Q: What does r2SCAN+rVV10 give for isolated Nb atom on defective free-standing ML 1T-HfSe<sub>2</sub> (one V_Se, upper Se sublayer) (where it lands from above)?
A: The Bader charge of Nb is 0.35 e, the μ_Nb (Hirshfeld) is 0.74 Bohr magnetons, the total magnetization is 1 Bohr magnetons, the shortest Nb–Se distance d<sub>min</sub> is 2.56 Å and the shortest Nb–Hf distance d<sub>min</sub> is 2.83 Å.

Task: estimate the r2SCAN result for an excess Nb atom in non-crystalline Ti<sub>42</sub>C<sub>17</sub>N<sub>41</sub> (relaxed from the largest voids, mean over sites) (remark: a learned potential made the glass).
Answer: electrons lost by Nb at its resting site (Bader analysis) 1.66 e, volume of the Bader basin of Nb at its resting site 13.1 Å^3, magnetic moment on Nb at its relaxed site 0.0 Bohr magnetons and relaxed NN distance around Nb 2.10 Å